Computed values

At the DFT-PBE level, Sr3Hf2SnO9 (P4/mmm) (at 5 GPa) shows a directionally averaged hole effective mass (harmonic mean) of 1.312 m0.
At the WC level, the Mo-Mn-Ni compound MoMnNi2 (P4/mmm, tetragonal) (remark: not the ground state) shows a DOS near EF (about ±0.2 eV) of 0.885 states/eV per atom, a near-EF spin polarization of -19.33 % and a highest spin moment of any atom of 3.045 μ_B.
According to DFT-r2SCAN, Sr3Mn2O6 (strontium manganese oxide) (R-3c, rhombohedral) has a net magnetic moment μ of 0.2 Bohr magnetons per atom.
According to PET-OMat-S (machine-learned potential), Sr3FeN3 (P63/m) (remark: not the ground state) has a volume per atom of 20 A^3/atom.
At the PET-OMAD-S+D3(BJ) (machine-learned potential) level, Al6Te2Se3S (Cm, monoclinic) (remark: without LO-TO splitting) shows an ω_max(Γ) of 453 1/cm.
According to PET-OMat-S (machine-learned potential), AlTaO4 (aluminum tantalum oxide) (I41md, tetragonal) (+1.5% (001) biaxial strain) has an energy relative to the unstrained structure of 5.229 meV/atom and an average of the two in-plane principal stresses (tension taken as positive) of 5.174 GPa.
At the DFT-PBE level, LiBe2SiGe (P4/nmm) shows a crystal density of 2.942 g cm⁻³, a mean nearest-neighbour distance of 2.376 Å, a unit cell dimension a of 3.747 Å, a lattice parameter c of 10.10 Å and a Si-site bond length averaged over the 5 nearest neighbours of 2.298 Å.
According to PET-OMat-S (machine-learned potential), ZrTi2N3 (C2/c) has a formation energy per atom of -1.7 eV per atom.